Simulation summary

formula, symmetry, theory, result
CsO3, P21/c, r²SCAN, Vzz(Cs) -2.97 ×10²¹ V/m²; Cs-site field-gradient asymmetry parameter 0.03; absolute value of eQV_zz/h at the cesium nucleus 0.247 MHz; highest nuclear quadrupole resonance frequency of cesium 0.053 MHz
rhombohedral Cu2CrTi3S8, R-3m, r²SCAN, Vzz(Cu) 1.01 ×10²¹ V/m²; Cu-site field-gradient asymmetry parameter 0.00; absolute value of eQV_zz/h at the copper nucleus 5.37 MHz; highest nuclear quadrupole resonance frequency of copper 2.69 MHz; Vzz(Cr) 1.26 ×10²¹ V/m²; Cr-site field-gradient asymmetry parameter 0.00
orthorhombic Hf3Ti2Zn, Cmmm, r²SCAN, Vzz(Ti) 0.44 ×10²¹ V/m²; Ti-site field-gradient asymmetry parameter 0.31; absolute value of eQV_zz/h at the titanium nucleus 2.65 MHz; highest nuclear quadrupole resonance frequency of titanium 0.562 MHz; Vzz(Zn) 2.28 ×10²¹ V/m²; Zn-site field-gradient asymmetry parameter 0.83
rhombohedral Sr2CaPdPt6B2, R-3m, r²SCAN, Vzz(Sr) -1.43 ×10²¹ V/m²; Sr-site field-gradient asymmetry parameter 0.00; absolute value of eQV_zz/h at the strontium nucleus 10.6 MHz; highest nuclear quadrupole resonance frequency of strontium 1.76 MHz; Vzz(Ca) 3.61 ×10²¹ V/m²; Ca-site field-gradient asymmetry parameter 0.00
monoclinic BaSbF6, C2/m, r²SCAN, Vzz(Ba) 0.158 ×10²¹ V/m²; Ba-site field-gradient asymmetry parameter 0.27; absolute value of eQV_zz/h at the barium nucleus 0.901 MHz; highest nuclear quadrupole resonance frequency of barium 0.456 MHz; Vzz(Sb) 0.037 ×10²¹ V/m²; Sb-site field-gradient asymmetry parameter 0.14
tetragonal TiPt6Zn, P4/mmm, r²SCAN, Vzz(Ti) -0.16 ×10²¹ V/m²; Ti-site field-gradient asymmetry parameter 0.00; absolute value of eQV_zz/h at the titanium nucleus 0.958 MHz; highest nuclear quadrupole resonance frequency of titanium 0.205 MHz; Vzz(Zn) 0.93 ×10²¹ V/m²; Zn-site field-gradient asymmetry parameter 0.00
rhombohedral Ni3AgZn4, R-3m, r²SCAN, Vzz(Ag) 0.68 ×10²¹ V/m²; Ag-site field-gradient asymmetry parameter 0.00
monoclinic GeV2S4, C2/m, r²SCAN, Vzz(Ge) 0.70 ×10²¹ V/m²; Ge-site field-gradient asymmetry parameter 0.88; absolute value of eQV_zz/h at the germanium nucleus 3.33 MHz; highest nuclear quadrupole resonance frequency of germanium 0.518 MHz; Vzz(V) 2.49 ×10²¹ V/m²; V-site field-gradient asymmetry parameter 0.36
hexagonal ScMoC2, P6_3/mmc, r²SCAN, Vzz(Sc) 0.74 ×10²¹ V/m²; Sc-site field-gradient asymmetry parameter 0.00; absolute value of eQV_zz/h at the scandium nucleus 3.95 MHz; highest nuclear quadrupole resonance frequency of scandium 0.846 MHz; Vzz(Mo) -4.25 ×10²¹ V/m²; Mo-site field-gradient asymmetry parameter 0.00
monoclinic Fe2Pd5Au2, C2/m, r²SCAN, Vzz(Fe) 0.79 ×10²¹ V/m²; Fe-site field-gradient asymmetry parameter 0.44
tetragonal Ba2MgSn7, P-4m2, r²SCAN, Vzz(Ba) -1.65 ×10²¹ V/m²; Ba-site field-gradient asymmetry parameter 0.06; absolute value of eQV_zz/h at the barium nucleus 9.42 MHz; highest nuclear quadrupole resonance frequency of barium 4.71 MHz; Vzz(Mg) -0.09 ×10²¹ V/m²; Mg-site field-gradient asymmetry parameter 0.00
tetragonal VGeSb, P4/nmm, r²SCAN, Vzz(V) -4.09 ×10²¹ V/m²; V-site field-gradient asymmetry parameter 0.00; absolute value of eQV_zz/h at the vanadium nucleus 5.14 MHz; highest nuclear quadrupole resonance frequency of vanadium 1.10 MHz; Vzz(Ge) -10.7 ×10²¹ V/m²; Ge-site field-gradient asymmetry parameter 0.00